Computed values

We ran PET-OMat-S (machine-learned potential) on AgCuZnTiSe₄ (space group I4̄, tetragonal) and found that its B_0 is 56 GPa.
We ran PBEsol on AlLaAgIn (space group F4̄3m, cubic) (lattice fixed to that of MgLaAgIn) and found that its average nearest-neighbor distance ⟨d_NN⟩ is 3.148 Å and its average nearest-neighbor distance at the 8-coordinate Al site is 3.148 Å.